First-principles data

Q: What does DFT (r2SCAN) give for a (011) slab of Y2Rh2CuSi3 (Amm2, #38) (terminated by Y over Rh, Si and Cu)?
A: The electron work function is 3.31 eV.

Q: What does r2SCAN+U give for a (10-10) slab of YCrTeO6 (P-31c, #163) (terminated by Cr (out of CrTe) over half a plane of O, half a plane of O, Te (out of CrTe) and Y2O4)?
A: The position of filled surface states above the valence band edge is 0.13 eV, the depth of empty surface states below the conduction band minimum is 1.06 eV and the direction-averaged surface stress (tensile positive) is -0.3 N/m.

Task: estimate the DFT (r2SCAN) result for a (10-10) slab of BaCN2 (R-3c, #167) (terminated by N over Ba).
Answer: surface energy γ 0.25 J/m²

Task: estimate the DFT (r2SCAN) result for dilute-limit Ge incorporation in FeB-type TiSi (Pnma, #62) (remark: it replaces Si; with a chemical potential of -0.59 eV for the replaced atom).
Answer: enthalpy of dissolution of the solute from its elemental form -0.19 eV